c-SrTiO$_{3}$:La (Pm-3m) with La_Sr on 6.25% of Sr sites, 1.0×10²¹ cm⁻³, neutral dopants in a periodic supercell, undoped r2SCAN lattice parameters, without SOC; LAK on r2SCAN geometries (remark: not checked against measurements; forms that distort the whole host were lower); mean energy of the La f level in the conduction band (above the valence band edge): 5.18 eV; bottom of the La f level in the conduction band (above the valence band edge): 4.95 eV; top of the La f level in the conduction band (above the valence band edge): 5.29 eV; filling of the La f level in the conduction band: 0.0 %; share on La of the La f level in the conduction band: 79 %